First-principles data

With DFT-PBEsol, we obtain for TiNiSi2 (P4/mmm) (+0.8% uniaxial strain along [001]) a lattice constant a of 3.767 Å, a lattice constant c of 3.529 Å, a density of 5.395 g/cm³, a mean distance to the nearest neighbour of 2.581 Å, a shortest distance from Ni to its first shell of neighbours of 2.581 Å and a longest distance from Ni to its first shell of neighbours of 2.664 Å.
Calculations on Al$_3$As$_4$Ga$_2$Sb (R3m) with DFT-PBE yield a lattice constant a of 4.130 Å, a lattice constant c of 50.63 Å, a density of 4.275 g/cm³, a mean distance to the nearest neighbour of 2.502 Å, a shortest distance from Ga to its first shell of neighbours of 2.489 Å and a longest distance from Ga to its first shell of neighbours of 2.518 Å.